LDA gives Pt$_4$S$_2$SeOTe$_4$ (space group Cm, monoclinic) (remark: doubtful: it includes the strain energy of another functional's geometry) a ΔH$_{mix}$ relative to Pt$_2$SSeTe$_2$ (P3m1) and Pt$_2$SOTe$_2$ (P3m1) of 25.02 meV atom⁻¹.